{"compound": "GaN", "system": "Sr_Ga, charge +1, spin 1, about Cs symmetry, nucleus: Ga with 4 N at 1.91 to 1.96 Å, 1.96 Å from the atom with the most spin, mean of 2 alike", "method": "PBEsol on HSE06 geometries", "quadrupole coupling eQVzz/h of ⁶⁹Ga [MHz]": 14.9, "net spin on the atom (in its Voronoi cell) [electrons]": -0.002}
{"compound": "beta-Ga2O3", "space_group": "C2/m", "system": "F_O-Ti_Ga associate, charge +1, spin 1/2, on the O site with 3 Ga at a mean 1.91 Å and the Ga site with 6 O at a mean 2.00 Å, about C1 symmetry, nucleus: Ga with 4 O at 1.83 to 1.88 Å, 3.45 Å from the atom with the most spin", "method": "r2SCAN on HSE06 geometries", "quadrupole coupling eQVzz/h of ⁶⁹Ga [MHz]": 18.2, "net spin on the atom (in its Voronoi cell) [electrons]": 0.002}